First-principles data

r2SCAN + T-matrix and Boltzmann transport predicts that the Ni_C defect in 4H-SiC (1×10²⁰ cm⁻³ neutral defects on carbon k sites in 4H) (remark: this method missed its lab check) has an average rate of phonon scattering by defects at 2 THz of 2.9 ns⁻¹, an average rate of phonon scattering by defects at 3 THz of 27 ns⁻¹, an average rate of phonon scattering by defects at 4 THz of 400 ns⁻¹, an average rate of phonon scattering by defects at 6 THz of 290 ns⁻¹, an average rate of phonon scattering by defects at 8 THz of 170 ns⁻¹ and an average rate of phonon scattering by defects at 12 THz of 150 ns⁻¹.
HSE06 (partly with r2SCAN force constants) + T-matrix and Boltzmann transport gives Pd on Ga's site in zinc-blende GaAs (F-43m) (charge -1, no free-carrier scattering, 1e20 defects/cm³) (remark: the same calculation in r2SCAN missed its lab check on dopants that give free carriers; the defect's scattering is probably a little low; rough, as its electronic state depends on the k-points; rough, as an atom is too loosely held to be harmonic; the force constants are rough) an average rate of phonon scattering by defects at 0.5 THz of 0.35 ns⁻¹, an average rate of phonon scattering by defects at 1 THz of 5.1 ns⁻¹, an average rate of phonon scattering by defects at 1.5 THz of 39 ns⁻¹, an average rate of phonon scattering by defects at 2 THz of 80 ns⁻¹, an average rate of phonon scattering by defects at 3 THz of 55 ns⁻¹ and an average rate of phonon scattering by defects at 4 THz of 14 ns⁻¹.